Calculated properties

We ran r2SCAN+D4 on La2SbI2 (P-3m1) and found that its net magnetization is 0.0 μ_B/atom. We ran r2SCAN+rVV10 on AlCr2SeCl7 (Cm) and found that its net magnetization is 0.0 μ_B/atom. We ran PBE0 on rubidium hexafluoroarsenate(V) (Fm-3m) and found that its net magnetization is 0.0 μ_B/atom. We ran r²SCAN on TiFeNiAl (P4/nmm) (remark: the magnetic order is undecided) and found that its net magnetization is 0.0 μ_B/atom. We ran r2SCAN+rVV10 on LaWO3N (P1) and found that its net magnetization is 0.0 μ_B/atom. When Cs4HgBiP (R3m) is calculated with PBE, the net magnetization is 0.0 μ_B/atom. When Li2CaZn5Fe2O10 (P1) is calculated with r²SCAN (remark: the magnetic order is undecided), the net magnetization is 0.0 μ_B/atom. We ran PBE on Ti2TaNb (Fm-3m) and found that its net magnetization is 0.0 μ_B/atom.